Simulation summary

α-Al2O3, tellurium-on-oxygen substitution, total spin moment of 1 μB in the +3 charge state and 0 μB in the +2 charge state, with a metastable structure in the +3 charge state
functional: r²SCAN
remark: one charge is never the lowest (negative U); such barriers missed their lab check, and real ones can be far lower
classical barrier for hole capture at charge state +2 (configuration-coordinate diagram): 0.02 eV
Marcus barrier for hole capture in charge state +2: 0.01 eV

zinc-blende ZnSe, antisite selenium on the zinc sublattice, total magnetic moment 0 μB for q = +2 and 1 μB for q = +1
functional: r²SCAN
remark: a lower electronic state was found; the carrier changes its orbital on the way; one charge would lose its carrier to a band; from an extrapolated curve; such barriers missed their lab check, and real ones can be far lower
classical activation energy for electron capture at charge +2, from the CC diagram: 0.28 eV